Calculations on YZrFe$_4$ [No. 216] with PET-OMat-S (machine-learned potential) yield an E$_f$ of -0.15 eV atom⁻¹. With PBE, we obtain for HfZr3O8 [I-42m] an E$_f$ of -3.45 eV atom⁻¹. Calculations on Rh$_2$Co$_3$Al$_5$ [No. 187] with PET-OMat-S (machine-learned potential) yield an E$_f$ of 0.01 eV atom⁻¹. Calculations on ZrP$_2$S$_6$ [No. 43] with PBEsol yield an E$_f$ of -0.69 eV atom⁻¹. With r2SCAN, we obtain for Cd$_3$S$_2$Se [No. 164] an E$_f$ of -0.71 eV atom⁻¹. With LDA, we obtain for Rh$_2$Sb [No. 225] an E$_f$ of -0.28 eV atom⁻¹. With PBEsol, we obtain for NaBiZr$_2$O$_6$ [No. 123] an E$_f$ of -2.57 eV atom⁻¹. Calculations on LaScO3 [P-3m1] with PBE (remark: doubtful: it includes the strain energy of another functional's geometry) yield an E$_f$ of -3.28 eV atom⁻¹. With r2SCAN, we obtain for CsCl-type LaHg [No. 221] an E$_f$ of -0.58 eV atom⁻¹. Calculations on ordered K$_{0.5}$Li$_{0.5}$NbO$_3$ [No. 146] with PBEsol (remark: doubtful: it includes the strain energy of another functional's geometry) yield an E$_f$ of -2.57 eV atom⁻¹. Calculations on Ge$_5$Si$_9$ [No. 160] with PET-MAD-S 1.6 (machine-learned potential) yield an E$_f$ of 0.01 eV atom⁻¹. Calculations on Ru2Al3 [I4/mmm] with MACE-MPA-0 (machine-learned potential) yield an E$_f$ of -0.70 eV atom⁻¹.